formula  space group  theory  magnetic moment [μB per atom]
Ag7 Cd8 K2  P-3  GGA-PBEsol  0.00
BiCdO2Cl  I4mm  r²SCAN+rVV10  0.00